Q: What does r2SCAN give for a freestanding sheet of BiSb₃SeTe₅ (uniaxial strain of +4% in the sheet plane, transverse to the shortest primitive vector)?
A: The computed E_gap is 0.74 eV.

Task: estimate the MACE-MPA-0 (machine-learned potential) result for Cd₃SbBr₃ (No. 6).
Answer: E_f -0.66 eV atom⁻¹

Q: What does HSE06 give for Ga₆As₅Sb (No. 156)?
A: The computed Eg (direct) is 0.513 eV.

Task: estimate the r2SCAN result for ScPt₅In₂ (No. 139) (under biaxial strain of -0.75% in the (001) plane).
Answer: lattice parameter along the a axis 4.107 angstrom, c lattice constant 15.78 angstrom, density 15.60 g/cm3, mean nearest-neighbour distance 2.813 angstrom, minimum first-shell distance around In 2.802 angstrom and distance from indium to the furthest atom in its first coordination sphere 2.907 angstrom

Task: estimate the PBEsol result for YNbIr₂Sb₂ (No. 31).
Answer: E_f -0.76 eV atom⁻¹

Task: estimate the MACE-MPA-0 (machine-learned potential) result for TaWNiAl₅ (No. 25) (remark: without LO-TO splitting).
Answer: ω_max(Γ) 386 cm^-1

Q: What does HSE12s give for CoPt₂Cu₃ (No. 47)?
A: The volume per atom is 13.5 Å^3/atom.

Task: estimate the rVV10 result for SnReS4 (C2/m).
Answer: volume per atom 21.4 Å^3/atom

Task: estimate the r2SCAN result for Cd₂HgZn₂Te₅ (No. 160) (ordering with R3m symmetry, 30% of pairs unlike).
Answer: hole effective mass (harmonic mean over directions) 0.204 m₀ and ΔE relative to the R3m ordered structure (20% unlike pairs) -0.386 meV/atom

Q: What does PBEsol give for ScPd5As (P4/mmm)?
A: The volume per atom is 15.7 Å^3/atom.

Q: What does r²SCAN+rVV10 give for Zr₂TiS₆ (No. 162) (ordering with P3̄1m symmetry, 33% of pairs unlike)?
A: The E_f is -1.75 eV atom⁻¹.

Q: What does v2-sregTM give for Hf₆InBi (No. 200)?
A: The D(E) averaged from about 0.2 eV below to about 0.2 eV above EF is 1.164 states/eV per atom.

Q: What does HSE06 give for SrLa₂SnO₆ (No. 148)?
A: The volume per atom is 15.7 Å^3/atom.

Task: estimate the r2SCAN result for Cd₂NF (No. 227).
Answer: E_f -0.61 eV atom⁻¹

Task: estimate the HSE06 result for TiNiCu₂ (No. 11) (under biaxial strain of +1% in the (001) plane).
Answer: volume per atom 12.8 Å^3/atom

Q: What does N12 give for C₄H₅IN₂O (No. 2) (under biaxial strain of -3% in the (010) plane) (remark: doubtful)?
A: The conduction-band effective mass is 1.57 m₀.